1. SmMoO4Cl (space group No. 12): DFT-HSE06 (remark: 4f moments left out) net magnetic moment 0.00 μB/atom
2. Re5RuB2 (space group No. 8): DFT-r2SCAN net magnetic moment 0.00 μB/atom
3. K2Sn2Se5 (space group No. 15): r2SCAN+rVV10 net magnetic moment 0.00 μB/atom
4. Ca2Ir2B (space group C2/c): DFT-r2SCAN net magnetic moment 0.00 μB/atom
5. Cs2Zn3S4 (space group No. 21): DFT-PBE net magnetic moment 0.00 μB/atom
6. RbPbBiF6 (space group I4mm): HSEsol net magnetic moment 0.00 μB/atom
7. Li2SrEuBi2 (space group No. 164): DFT-r2SCAN (remark: the magnetic order is undecided) net magnetic moment 0.00 μB/atom
8. Sc5Ni4Sb5 (space group No. 82): DFT-PBE net magnetic moment 0.00 μB/atom